{"formula": "Ga₂AlP₂As", "sg": "Pmm2", "xc": "TM", "remark": "doubtful: it includes the strain energy of another functional's geometry", "ΔEf [eV atom⁻¹]": -0.39}
{"formula": "Zr3S4Te2", "sg": "P3m1", "xc": "HSE06+D3(BJ)", "remark": "doubtful: it includes the strain energy of another functional's geometry", "ΔEf [eV atom⁻¹]": -1.55}
{"formula": "BaLuAgS₂Te", "sg": "Cmcm", "xc": "PBEsol", "ΔEf [eV atom⁻¹]": -1.44}
{"formula": "Rh8Al5Ga3", "sg": "R3", "xc": "WC", "remark": "doubtful: it includes the strain energy of another functional's geometry", "ΔEf [eV atom⁻¹]": -0.81}
{"formula": "MoWS₄", "sg": "P6̄m2", "xc": "RPA@r²SCAN", "remark": "doubtful: it includes the strain energy of another functional's geometry", "ΔEf [eV atom⁻¹]": -1.02}
{"formula": "BiAs₇S₁₂", "sg": "Pm", "xc": "rVV10", "remark": "doubtful: the reference from which the result counts may be unsound", "ΔEf [eV atom⁻¹]": -0.25}
{"formula": "Pb₅HgS₃Te₃", "sg": "P3m1", "xc": "WC", "ΔEf [eV atom⁻¹]": -0.37}
{"formula": "Rb₂PbHfSe₄", "sg": "P2/m", "xc": "PBEsol", "ΔEf [eV atom⁻¹]": -1.11}
{"formula": "Mn4VFeGe2N2", "sg": "I422", "xc": "r2SCAN", "remark": "doubtful: it includes the strain energy of another functional's geometry", "ΔEf [eV atom⁻¹]": -0.25}
{"formula": "Ni₆Cu₅Al", "sg": "Immm", "xc": "PET-OMat-S (machine-learned potential)", "ΔEf [eV atom⁻¹]": -0.10}
{"formula": "Ca₂ZrPt₇P₃", "sg": "I4̄m2", "xc": "SevenNet-l3i5 (machine-learned potential)", "ΔEf [eV atom⁻¹]": -1.04}
{"formula": "Al2GeSe", "sg": "I-42d", "xc": "MS1", "ΔEf [eV atom⁻¹]": -0.42}
{"formula": "PuPd₂Si₂", "sg": "I4/mmm", "xc": "MACE-MPA-0 (machine-learned potential)", "ΔEf [eV atom⁻¹]": -0.78}
{"formula": "tetragonal ZrO₂", "lab value": "ZrO2 (phase not stated): formation enthalpy -1100 kJ/mol (293 K)", "xc": "r2SCAN", "remark": "doubtful: it includes the strain energy of another functional's geometry", "ΔEf [eV atom⁻¹]": -3.74}
{"formula": "Cd3Sn3Se4Te2", "sg": "C2/m", "xc": "PET-OMAD-S (machine-learned potential)", "ΔEf [eV atom⁻¹]": -0.37}
{"formula": "BaHgSi", "sg": "P6₃/mmc", "xc": "HSE06", "remark": "doubtful: it includes the strain energy of another functional's geometry", "ΔEf [eV atom⁻¹]": -0.44}
{"formula": "Ti2Tl3", "sg": "Fdd2", "xc": "PBEsol", "ΔEf [eV atom⁻¹]": 0.14}
{"formula": "MgZnGa", "sg": "I4mm", "xc": "LDA", "remark": "doubtful: it includes the strain energy of another functional's geometry", "ΔEf [eV atom⁻¹]": -0.02}
{"formula": "Fe₃Pt", "sg": "P4/mmm", "xc": "r2SCAN", "remark": "doubtful: it includes the strain energy of another functional's geometry", "ΔEf [eV atom⁻¹]": -0.15}
{"formula": "Ag₂AlBiO₄", "sg": "P2/m", "xc": "optB86b-vdW", "ΔEf [eV atom⁻¹]": -1.41}
{"formula": "Au2ZnSnS4", "sg": "P-42c", "xc": "r2SCAN", "ΔEf [eV atom⁻¹]": -0.31}
{"formula": "LiIr₂AuO₆", "sg": "R3", "xc": "RPA@r²SCAN", "remark": "doubtful: it includes the strain energy of another functional's geometry", "ΔEf [eV atom⁻¹]": -0.57}
{"formula": "Au₂CuTiTe₄", "sg": "I4̄2m", "xc": "PBEsol", "ΔEf [eV atom⁻¹]": -0.10}
{"formula": "W₄Ge₃Si₅", "sg": "Cm", "xc": "AM05", "ΔEf [eV atom⁻¹]": -0.29}